Computed values

Compound & Space group & Case & Method & Remark & Surface energy [J/m2] \\
\hline
trigonal K$_{2}$SiH$_{6}$ & - & (11-20) facet, 7.9 Å thin film & PBEsol & - & 0.44 \\
Ti$_{5}$In & P-62m & (10-10) facet, 17.5 Å thin film & HSE06 & doubtful: it includes the strain energy of another functional's geometry & 2.29 \\
RbSnInCl$_{6}$ & P312 & (11-20) facet, 10.6 Å thin film & optB88-vdW & doubtful: it includes the strain energy of another functional's geometry & 0.22 \\
Fe$_{4}$Pt$_{3}$Pd$_{2}$ & C2/m & (0 0 1) facet, 23.0 Å thin film & EAM (force field) & - & 3.12 \\